Calculated properties

With collision-limit rate theory on CCSD(T)//ωB97X-D3(BJ), we obtain for the reaction of ScHCl$_2$ with H$_2$ to form ScH$_2$Cl and HCl in the gas phase (remark: the same calculation in ωB97M-V missed its lab check on rates; no saddle was found, and the real rate may be far lower) an upper bound on log10(k$_∞$/cm³ molecule⁻¹ s⁻¹) at 100 °C of -38.9, an upper bound on log10(k$_∞$/cm³ molecule⁻¹ s⁻¹) at 200 °C of -32.4, an upper bound on log10(k$_∞$/cm³ molecule⁻¹ s⁻¹) at 300 °C of -28.1 and an upper bound on log10(k$_∞$/cm³ molecule⁻¹ s⁻¹) at 400 °C of -25.1.
With PBEsol on r2SCAN geometries, we obtain for a substitutional Ir dopant in hexagonal Re (rhenium) [P6$_3$/mmc, no. 194] (remark: not checked against measurements) an Ir defect formation energy (reference: elemental bulk Ir) of -0.81 eV.
With DFT-r2SCAN, we obtain for N_O near the a-Al$_2$O$_3$/a-InGa$_3$Zn$_2$O$_8$ interface (at a depth of 5.2 Å in amorphous Al$_2$O$_3$ from interface 1, 4-fold coordinated by Al) (remark: one site in one model; one charge is only metastable; includes a wider rearrangement of the stack; not converged with the cell's size; the same calculation in HSE06 missed its lab check) an E$_t$ − E$_v$ (+5/+4), a-InGa$_3$Zn$_2$O$_8$ of 0.17 eV and an E$_t$ − E$_v$ (+5/+3), a-InGa$_3$Zn$_2$O$_8$ of 0.26 eV.
Calculations on interstitial H neighboring an O self-interstitial in β-gallium(III) oxide (total magnetization (μB): 1 for q = 0, 0 for q = -1, metastable minimum for q = 0) with DFT-HSE06 (remark: one charge is never the lowest (negative U); the carrier changes its orbital on the way; the host also self-traps holes; such barriers missed their lab check, and real ones can be far lower) yield an E$_b$ (Marcus), hole capture, q = -1 of 0.00 eV.
Calculations on W on Hf's site next to a vacancy of Zr in HfZrO4 [Pc] (polar orthorhombic phase, Hf and Zr in alternate (001) planes, charge 0) with DFT-r2SCAN yield a Bader charge of one O atom 4.0 Å from the defect center of -1.25 e and a Bader charge of one O atom 4.2 Å from the defect center of -1.28 e.
Calculations on an ordered monolayer of the thiol C6H6S (R-SH → RS* + H*, R = phenyl, H* on a surface anion) on bare wurtzite ZnO(10-10) (3.98 molecules per nm², 2 per cell) with rev-vdW-DF2 yield a mean number of surface anchoring bonds of 2 per molecule and an average S–Zn bond length (molecule–surface) of 2.46 Å.
Calculations on a F-for-O substitution neighboring a La-for-Hf substitution in monoclinic hafnia (-1 charge state, spin-1/2, at the O site with 3 Hf neighbors at an average distance of 2.08 Å, near-C1 symmetry) with r2SCAN on HSE06 geometries (remark: this charge is never the stable one) yield a total spin population on the F atoms of 0.01 electrons, a total spin population on the Hf atoms of 0.64 electrons, a total spin population on the La atoms of 0.00 electrons and a total spin population on the O atoms of 0.35 electrons.
With r2SCAN on HSE06 geometries, we obtain for an Al-for-Zr substitution neighboring interstitial H in monoclinic zirconium dioxide (charge +1, spin 1/2, about C1 symmetry, nucleus: Zr with 7 O at 2.02 to 2.33 Å, 2.14 Å from the atom with the most spin) (remark: a lower, rearranged state exists) an e²qQ/h (⁹¹Zr) of -27.7 MHz and a spin density integrated over the atom's Voronoi cell of -0.015 electrons.
Calculations on the H$_3$O⁺ acid-hydrolysis intermediate of In(OH)$_2$(H$_2$O)-AsH$_2$ (InAs cluster) on the path to aqueous In-As bond cleavage (4 further explicit waters, etchant at 1 mol/L, hydrolysis; at this point: with the bond whole and no new group other than water on the metal) with ωB97M-V/SMD//B3LYP-D4 yield a Wiberg index of the scissile In–As bond to the leaving group of 0.53, a net atomic charge of the indium centre from intrinsic atomic orbitals of 1.47 e and a net atomic charge of the leaving As from IAO population analysis of 0.30 e.
Calculations on an unsupported 1.39-nm-thick nanosheet with (0001) faces, made of hexagonal Ti (titanium) [P6$_3$/mmc, no. 194] (at 300 K, for charge transport in the [11-20] direction in a slab of 6 atomic planes) with DFT-r2SCAN (remark: not checked against measurements; magnetic here, unlike the bulk, perhaps spuriously; functionals differ widely on its moments) yield a ballistic conductance per unit width at E − E$_F$ = -0.2 eV of 8.01 G₀/nm, a ballistic conductance per unit width at E − E$_F$ = -0.1 eV of 8.92 G₀/nm, a ballistic conductance per unit width at E − E$_F$ = +0.1 eV of 11.8 G₀/nm and a ballistic conductance per unit width at E − E$_F$ = +0.2 eV of 16.0 G₀/nm.
Calculations on a single Bi adatom on Os(0001) with RPBE (remark: the same calculation in r2SCAN+rVV10 missed its lab check on metal adatoms) yield an atomic adsorption energy with respect to the isolated atom (negative means binding) of -3.708 eV.
With DFT-HSE06, we obtain for Ca on Al's site next to Zn on Al's site in wurtzite AlN [P63mc] (charge -1, spin 1/2, about Cs symmetry, nucleus: N with 2 Al at 1.85 to 1.86 Å, 1 Zn at 2.03 Å and 1 Ca at 2.19 Å, with the most spin) a ¹⁴N Fermi contact hyperfine constant of 23.7 MHz, a ¹⁴N anisotropic hyperfine constant b (A∥ = a + 2b) of 35.3 MHz, a quadrupolar coupling constant C$_Q$ for nitrogen-14 of 5.18 MHz, a η$_Q$ of 0.01, a spin density integrated over the atom's Voronoi cell of 0.746 electrons and a N$_s$↑ − N$_s$↓ in the atom's PAW sphere of 0.018 electrons.
Calculations on the gas-phase dissociative electron attachment e⁻ + MgCp(vinyl) → MgCp + C2H3⁻ with CCSD(T)//ωB97X-D3(BJ) (remark: not checked against measurements) yield a thermodynamic threshold energy at 0 K of 2.45 eV.
With r2SCAN-D4//ωB97X-D3(BJ), we obtain for the homogeneous gas-phase silylation step IrCl(CO)$_3$ + SiH$_2$Cl$_2$ → Ir(SiHCl$_2$)(CO)$_3$ + HCl (remark: not checked against measurements) a relative enthalpy ΔH of the singlet TS in step 1 of 2 at 298 K (separated reactants as zero) of 9.6 kJ/mol.
With RPBE, we obtain for Bi diffusion along the coincidence interface between Cu (111) and Ru (0001) (13:12 surface unit cells, twist angle 16.1°, in-plane strain in Ru of -2.7% and -2.7%) (remark: the same calculation in r2SCAN missed its lab check; an idealized interface) a Bi–V pair migration energy along [-101] (Cu sites) of 1.06 eV and a Bi–V pair migration energy along [1-21] (Cu sites) of 1.06 eV.
Calculations on a substitutional Ce dopant in Si (silicon) with DD-RSH-CAM (remark: not converged with the cell's size; a charge may not be stable; not checked against measurements) yield an emission linewidth at 300 K for hole capture by the 0 charge state of 0.23 eV.